According to r2SCAN meta-GGA, PtAu2Sn3 [R-3c] (remark: metallic, and in good metals electrons carry most of the heat) has a bulk over shear modulus of 3.45, a longitudinal sound speed of 3.46 km/s, a transverse sound speed of 1.58 km/s, a mean sound speed of 1.78 km/s, a Debye temperature of 190 K and a minimum lattice thermal conductivity of 0.47 W/(m K).
At the r2SCAN+rVV10 level, C<sub>22</sub>H<sub>18</sub>F<sub>4</sub>I<sub>2</sub>N<sub>2</sub>S<sub>2</sub> [P-1] shows an electron effective mass of 3.60 electron masses.
According to r2SCAN+U, Mg<sub>2</sub>FeTaO<sub>6</sub> [R3] has a nearest neighbours (Ta–O) of 1.92 Å, a nearest neighbours (Fe–O) of 1.95 Å and a nearest neighbours (Mg–O) of 2.03 Å.
At the r2SCAN meta-GGA level, TaCo<sub>2</sub>Rh [P4/mmm] shows a unscreened plasma energy of free electrons of 4.10 eV, a least unscreened plasma energy over polarisations of 3.82 eV, a lowest plasmon of 16.00 eV, a sunlight absorbed by an opaque piece of 41 %, a daylight through a 10 nm film of 9 % and a width of hyperbolic range of 0.00 eV.
At the r2SCAN meta-GGA level, Ba<sub>2</sub>RhNpS<sub>6</sub> [C2/m] shows a formation energy of -1.68 eV per atom.
According to r2SCAN+rVV10, Y<sub>5</sub>ZnTe<sub>4</sub> [I4/m] has an interband ε2 (0.5 eV) of 28, an interband ε2 (0.75 eV) of 26, an interband ε2 (1 eV) of 24, an interband ε2 (1.25 eV) of 17, an interband ε2 (1.5 eV) of 11 and an interband ε2 (2 eV) of 7.9.
At the r2SCAN+U level, Ca<sub>5</sub>CuO<sub>6</sub> [C2/m] shows an energy above hull of 79 meV/atom and a density of 3.81 g/cm³.
At the r2SCAN meta-GGA level, Co<sub>2</sub>Ni<sub>2</sub>Pt [C2/m] shows a states at the Fermi level per eV per atom of its element (Co 3d) of 1.04, a states at the Fermi level per eV per atom of its element (Ni 3d) of 0.90 and a states at the Fermi level per eV per atom of its element (Pt 5d) of 0.41.